1. the Σ25 (430)[001] symmetric tilt grain boundary in rock-salt TiN: r2SCAN meta-GGA minimum N-N internuclear distance 2.65 Å, shortest N-Ti contact 1.94 Å, minimum Ti-Ti internuclear distance 2.74 Å